First-principles data

Formula  Symmetry  Method  Remark  Enthalpy of mixing ΔH_mix from the Fm-3m end members InTe and InP [meV per atom]
In2PTe  P4/mmm  TM  doubtful: the cell and its end members may not have kept one structure  116.1